Computed values

Calculations on a defect pair of the aluminum vacancy and hydrogen at an interstitial site (V_Al–H_i) in 2H-aluminum nitride (charge +1, spin 3/2, about Cs symmetry, nucleus: Al with 4 N at 1.87 to 1.88 Å, 1.88 Å from the atom with the most spin, mean of 2 alike, the lower in isotropic coupling's size of 2 such) with HSE06 (remark: a state with opposed spins is lower; the ground state is unsure; the isotropic part lacks core polarization) yield an isotropic ²⁷Al hyperfine coupling a of -9.34 MHz and an axial ²⁷Al hyperfine coupling b (A∥ = a + 2b) of 0.42 MHz.
Calculations on a defect pair of a germanium-for-aluminum substitution and the aluminum vacancy (GeAl–VAl) in alpha-aluminum oxide (charge +1, spin 3/2, about C3 symmetry, nucleus: Al with 6 O at 1.84 to 1.99 Å, 1.87 Å from the atom with the most spin, mean of 3 alike) with HSE06 (remark: a state with opposed spins is lower; the ground state is unsure; the isotropic part lacks core polarization) yield an isotropic ²⁷Al hyperfine coupling a of -6.57 MHz and an axial ²⁷Al hyperfine coupling b (A∥ = a + 2b) of 0.43 MHz.
Calculations on a defect pair of an aluminum-for-silicon substitution and fluorine at an interstitial site (Al_Si–F_i) in α-quartz silicon dioxide (charge +1, spin 1/2, about C1 symmetry, nucleus: Al with 4 O at 1.66 to 1.86 Å, part of the defect, 1.74 Å from the atom with the most spin) with HSE06 (remark: a lower, rearranged state exists; HSE06, which gave the structure, may spread the hole too far; the isotropic part lacks core polarization) yield an isotropic ²⁷Al hyperfine coupling a of -37.4 MHz and an axial ²⁷Al hyperfine coupling b (A∥ = a + 2b) of 1.07 MHz.
Calculations on Al on Ti's site in rutile TiO2 [P42/mnm] (charge +1, spin 1, about Cs symmetry, nucleus: Al with 6 O at 1.87 to 1.95 Å, part of the defect, 1.95 Å from the atom with the most spin) with r²SCAN on HSE06 geometries (remark: the isotropic part lacks core polarization) yield an isotropic ²⁷Al hyperfine coupling a of -19.1 MHz and an axial ²⁷Al hyperfine coupling b (A∥ = a + 2b) of -0.48 MHz.
Calculations on a defect pair of a substitutional aluminum atom and oxygen at an interstitial site (Al_Si–O_i) in diamond cubic silicon [Fd-3m, No. 227] (charge 0, spin 1/2, about Cs symmetry, nucleus: Al with 1 O at 1.69 Å and 3 Si at 2.39 to 2.55 Å, part of the defect, 2.55 Å from the atom with the most spin) with DD-PBE0 on HSE06 geometries (remark: this charge is never the stable one; probably depends on the cell's size; sensitive to the k-mesh; the isotropic part lacks core polarization) yield an isotropic ²⁷Al hyperfine coupling a of -7.05 MHz and an axial ²⁷Al hyperfine coupling b (A∥ = a + 2b) of 13.3 MHz.
With DD-PBE0 on HSE06 geometries, we obtain for an aluminum-for-zirconium substitution (AlZr) in monoclinic zirconium dioxide (charge 0, spin 1/2, about C1 symmetry, nucleus: Al with 6 O at 1.86 to 2.11 Å, part of the defect, 2.11 Å from the atom with the most spin) (remark: a lower, rearranged state exists; the isotropic part lacks core polarization) an isotropic ²⁷Al hyperfine coupling a of -15.2 MHz and an axial ²⁷Al hyperfine coupling b (A∥ = a + 2b) of 0.84 MHz.